crystal	space group	system	method	remark	result	measured
In$_{3}$AsSb$_{2}$	P3m1	-	PBEsol	-	lowest q = 0 optical phonon frequency ν$_{opt}$ (minus sign if imaginary) 29.82 cm⁻¹	-
ZrW2O8	P-3m1	-	rVV10	doubtful: it relaxed to a cell whose proportions differ from the given one's by over 8%	lowest q = 0 optical phonon frequency ν$_{opt}$ (minus sign if imaginary) 27.61 cm⁻¹	-
Pb$_{3}$SeTe$_{2}$	P$\bar{3}$m1	-	PBEsol	-	lowest q = 0 optical phonon frequency ν$_{opt}$ (minus sign if imaginary) 44.95 cm⁻¹; lattice thermal conductivity (κ$_{xx}$ + κ$_{yy}$ + κ$_{zz}$)/3 at room temperature 1.499 W/(m·K); lattice contribution to the thermal conductivity normal to the c axis at room temperature 1.433 W/(m·K); c-axis phonon thermal conductivity κ$_{ph}$ at room temperature 1.632 W/(m·K); directionally averaged lattice thermal conductivity at room temperature without isotope scattering 1.503 W/(m·K)	-
Ba2TlNbO6	I4/m	-	SevenNet-0 (machine-learned potential)	-	lowest q = 0 optical phonon frequency ν$_{opt}$ (minus sign if imaginary) 27.27 cm⁻¹	-
Ba$_{2}$InAsO$_{6}$	Fm$\bar{3}$m	-	SevenNet-0 (machine-learned potential)	-	lowest q = 0 optical phonon frequency ν$_{opt}$ (minus sign if imaginary) 103.2 cm⁻¹	-
CdSe	R3m	-	r2SCAN	-	lowest q = 0 optical phonon frequency ν$_{opt}$ (minus sign if imaginary) 28.04 cm⁻¹	-
TaNbMo$_{3}$	I4mm	-	PBEsol	-	lowest q = 0 optical phonon frequency ν$_{opt}$ (minus sign if imaginary) 101.6 cm⁻¹; phonon-limited in-plane resistivity ρ$_{ab}$ at room temperature 4.855 uOhm cm; c-axis resistivity due to electron-phonon scattering at room temperature 6.277 uOhm cm; electron-phonon mass enhancement parameter λ 0.296; electron mean free path at room temperature 16.86 nm	-
Ta$_{3}$Se	Pm$\bar{3}$n	-	r2SCAN	-	lowest q = 0 optical phonon frequency ν$_{opt}$ (minus sign if imaginary) 81.47 cm⁻¹	-
orthorhombic BaSi$_{2}$	Pnma	-	PBEsol	-	lowest q = 0 optical phonon frequency ν$_{opt}$ (minus sign if imaginary) 54.28 cm⁻¹	-
NbV$_{3}$Ni$_{8}$	Immm	-	PBEsol	-	lowest q = 0 optical phonon frequency ν$_{opt}$ (minus sign if imaginary) -72.35 cm⁻¹	-
beta′-MoO$_{3}$	-	applied [010]–[001] shear of +2.25%	r2SCAN	doubtful: the cell may not be fully relaxed	lowest q = 0 optical phonon frequency ν$_{opt}$ (minus sign if imaginary) 36.91 cm⁻¹; average electronic part of the relative permittivity 5.479	unstrained MoO3 (Pnma): electronic permittivity = 5.7
Sc$_{4}$PAsBi$_{2}$	P2/m	at 1.5 GPa	MACE-MPA-0 (machine-learned potential)	-	lowest q = 0 optical phonon frequency ν$_{opt}$ (minus sign if imaginary) 58.12 cm⁻¹	-
ordered Sn$_{0.5}$Si$_{2.5}$P$_{4}$	Pm	-	PET-MAD-S 1.6 (machine-learned potential)	-	lowest q = 0 optical phonon frequency ν$_{opt}$ (minus sign if imaginary) -91.35 cm⁻¹	-
Pd$_{3}$Au	I4/mmm	-2.25% biaxial strain parallel to (100), zero out-of-plane strain	PET-OMat-S (machine-learned potential)	-	lowest q = 0 optical phonon frequency ν$_{opt}$ (minus sign if imaginary) 128.7 cm⁻¹	-
Sn$_{2}$Si$_{2}$CGe$_{3}$	Amm2	-	PBEsol	-	lowest q = 0 optical phonon frequency ν$_{opt}$ (minus sign if imaginary) 41.35 cm⁻¹	-
SrTiPt$_{2}$Ga	I$\bar{4}$m2	-	HSE06	-	lowest q = 0 optical phonon frequency ν$_{opt}$ (minus sign if imaginary) 94.17 cm⁻¹	-